amorphous SiO2 film surface with an areal OH density of 4.1/nm², Mo(CO)6 adsorbed on a full inhibitor layer of pivalic acid (bound by tBuCOOH + OH* → C5H9O2* + H2O; 2.8 per nm²), 1.45 nm² supercell by transition-state theory on rev-vdW-DF2//r2SCAN+rVV10 (remark: not checked against measurements; one patch of a glass that a learned potential made; the slab has a lower form; with estimated vibrations) -> Arrhenius activation energy for molecular desorption (250 °C) 0.36 eV, log10 k_des (k_des in s⁻¹) for desorption of the intact molecule at 150 °C 12.1, log10 k_des (k_des in s⁻¹) for desorption of the intact molecule at 250 °C 12.9